Computed values

compound, system, method, remark, result
reaction Al(N(CH3)2)(Me-amd)* → Al(Me-amd)* + N(CH3)2* on Al-terminated RuAl(100), "Me-amd: N,N'-dimethylacetamidinate", rev-vdW-DF2, -, "Al-N bond length in the transition state (breaking bond) 3.01 Å; rigid-slab imaginary frequency at the first-order saddle point, given as a positive number 133 1/cm; total net Bader charge of the adsorbed species in the TS geometry -1.24 e; ZPE correction to Ea,fwd -0.04 eV"
splitting of surface-bound AlH3(N(CH3)3) into surface-bound AlH3 and N(CH3)3 fragments on the Al-terminated (110) face of Al3Ta, -, rev-vdW-DF2, -, "Al-N bond length in the transition state (breaking bond) 2.75 Å; rigid-slab imaginary frequency at the first-order saddle point, given as a positive number 51 1/cm; total net Bader charge of the adsorbed species in the TS geometry -0.71 e; ZPE correction to Ea,fwd -0.05 eV"
the reaction Al(N(CH3)2)Cl2* → AlCl2* + N(CH3)2* on Al/Co-terminated CoAl(110), -, rev-vdW-DF2, -, "Al-N bond length in the transition state (breaking bond) 2.32 Å; rigid-slab imaginary frequency at the first-order saddle point, given as a positive number 75 1/cm; total net Bader charge of the adsorbed species in the TS geometry -0.15 e; ZPE correction to Ea,fwd -0.05 eV"
reaction Al(N(CH3)2)* + H* → Al* + HN(CH3)2* on Al-terminated Al3Ti(110), -, rev-vdW-DF2, "the saddle is only one stage's, and another may be higher; DFT didn't follow the whole path", "Al-N bond length in the transition state (breaking bond) 1.90 Å; transition-state N–H distance for the bond being formed 1.46 Å; rigid-slab imaginary frequency at the first-order saddle point, given as a positive number 1256 1/cm; total net Bader charge of the adsorbed species in the TS geometry -0.30 e; ZPE correction to Ea,fwd -0.06 eV"